{"formula": "AgTcO(PO4)", "sg": "Pna21", "xc": "DFT (r2SCAN)", "volume [Å³ per atom]": 12.5}